The initial uptake of bis(2,4-dimethylpentadienyl)ruthenium with no inhibitor on Cu₂O(100) representing native copper oxide (bridging OH density 5.6 nm⁻²) versus a-SiO₂ (OH density 4.1 nm⁻²) (precursor partial pressure 10 Pa) was studied in transition-state theory on optB88-vdW//r²SCAN+rVV10 (no better than guessing on published processes) (remark: r2SCAN+rVV10 missed its lab check on sticking probabilities; first steps on ideal surfaces, not a film's selectivity; one patch of a glass that a learned potential made; the limits are for a further step that takes 1 s or no time; the slab has a lower form; this approach missed its lab check on selectivity; uptake on SiO2 is rough; uptake on oxidised Cu may be too low), where its lower limit of log10 of the uptake rate on oxidized Cu over that on SiO₂ at 150 °C equals -6.2 and its upper limit of log10 of the uptake rate on oxidised Cu over that on SiO₂ at 150 °C equals -0.2.